At the HISS level, a nearest-neighbor N_Si–Sn_Si pair in Si (net spin moment: 1 μB for charge 0, 0 μB for charge -1) (remark: such values missed their lab check) shows a vertical photoionisation energy for electron release from charge state -1 of 0.49 eV, a vertical PL energy, valence band hole captured by the defect at q = -1 of 0.94 eV and a vertical photoionization energy for hole emission from charge state 0 of 1.42 eV. According to DD-r²SCAN, Pd on Ti's site in rutile TiO2 (P42/mnm) (net spin 2 μB at charge +2 and 1 μB at charge +1) (remark: the same atoms are lower as another defect; depends on the cell's size; the host also self-traps holes; such values missed their lab check) has a vertical photoionization energy for hole emission from charge state +2 of 1.44 eV. At the DFT-HSE06 level, the Ge_Y defect in cubic Y₂O₃ (Y site in a shell of 6 O, mean radius 2.28 Å, charge states +1 and 0 with net moments of 0 μB and 1 μB respectively) (remark: one charge is never the lowest (negative U); such energies were too low in their lab check) shows a vertical photoionisation energy for electron release from charge state 0 of 3.87 eV. At the DFT-r2SCAN level, the Cu_La defect in hexagonal La₂O₃ (P3̄m1) (net spin moment: 1 μB for charge +1, 0 μB for charge 0) (remark: it has rearranged away from the named sites; the same atoms are lower as another defect; the host also self-traps holes; such energies were too low in their lab check) shows a vertical photoionization energy for hole emission from charge state +1 of 0.68 eV. According to DFT-HSE06, the Os_In defect in c-In₂O₃ (on In bonded to 6 O at 2.18 Å on average, magnetization 2 μB per cell at charge +3 and 3 μB per cell at charge +2, not the lowest-energy form at charge +3) (remark: the host also self-traps holes; such energies were too low in their lab check) has a vertical photoionization energy for hole emission from charge state +3 of 1.21 eV. According to HISS, a nearest-neighbor Sn_Hf–Liᵢ pair in monoclinic HfO₂ (P2₁/c) (net spin moment: 0 μB for charge +1, 1 μB for charge 0) (remark: one charge is never the lowest (negative U); such values missed their lab check) has a vertical photoionisation energy for electron release from charge state 0 of 2.82 eV. According to HISS, a nearest-neighbor Mg_Si–Fᵢ pair in 4H-SiC (h configuration on the Si sublattice, M(q = -1) = 0 μ_B, M(q = -2) = 1 μ_B, with the q = -1 state metastable) (remark: a lower electronic state was found; one charge is never the lowest (negative U); such values missed their lab check) has a vertical photoionisation energy for electron release from charge state -2 of 3.20 eV and a vertical PL energy, valence band hole captured by the defect at q = -2 of 0.48 eV. According to DFT-r2SCAN, C on As's site next to a vacancy of Ga in zinc-blende GaAs (F-43m) (net spin 0 μB at charge 0 and 1 μB at charge -1, in a metastable form at charge -1) (remark: the same atoms are lower as another defect; the pair isn't bound at some charges; such energies were too low in their lab check) has a vertical photoionisation energy for electron release from charge state -1 of 0.47 eV and a vertical PL energy, valence band hole captured by the defect at q = -1 of 0.49 eV. According to HISS, a nearest-neighbor Bi_Ge–S_Ge pair in Ge (net spin moment: 1 μB for charge 0, 0 μB for charge -1) (remark: it has rearranged away from the named sites; one charge is never the lowest (negative U); such values missed their lab check) has a vertical photoionisation energy for electron release from charge state -1 of 0.50 eV and a vertical PL energy, valence band hole captured by the defect at q = -1 of 0.56 eV. According to DD-r²SCAN, a nearest-neighbor C_Si–V_O pair in alpha-quartz SiO₂ (net spin moment: 1 μB for charge -1, 0 μB for charge -2) (remark: it has rearranged away from the named sites; such values missed their lab check) has a vertical photoionisation energy for electron release from charge state -2 of 2.52 eV and a vertical PL energy, valence band hole captured by the defect at q = -2 of 8.06 eV. According to DFT-HSE06, a nearest-neighbor Mg_Al–Hᵢ pair in sapphire (Al₂O₃) (μ_tot(q = 0) = 0 μB, μ_tot(q = -1) = 1 μB, q = 0 in a metastable atomic configuration) (remark: one charge is never the lowest (negative U); such energies were too low in their lab check) has a vertical photoionisation energy for electron release from charge state -1 of 5.94 eV and a vertical PL energy, valence band hole captured by the defect at q = -1 of 2.18 eV. At the DFT-r2SCAN level, the Alᵢ defect in AlN (μ_tot(q = 0) = 1 μB, μ_tot(q = -1) = 0 μB, q = 0 in a metastable atomic configuration) (remark: such energies were too low in their lab check) shows a vertical photoionisation energy for electron release from charge state -1 of 1.43 eV and a vertical PL energy, valence band hole captured by the defect at q = -1 of 3.47 eV.